First-principles data

Cd3ZnS2Se2 (space group Amm2), neutral S vacancy (4-fold site), 32-atom cell, from the pure elements / r²SCAN (remark: doubtful: it includes the strain energy of another functional's geometry) / defect formation enthalpy ΔH_f 1.60 eV
Ta4WTe10 (space group Cm), neutral Ta vacancy (site 4 of 4), 45-atom cell, from the pure elements / r2SCAN+rVV10 / defect formation enthalpy ΔH_f 2.87 eV
Ga4Al4PAs7 (space group R3), neutral Ga vacancy (site 1 of 2), 32-atom cell, from the pure elements / r2SCAN+D3(BJ)-ATM+SOC (remark: doubtful: it includes the strain energy of another functional's geometry) / defect formation enthalpy ΔH_f 3.44 eV
Hf2InC MAX phase (space group P63/mmc), neutral point defect Va_{Hf}, relative to the pure elements, supercell of 32 atoms / r²SCAN / defect formation enthalpy ΔH_f 5.28 eV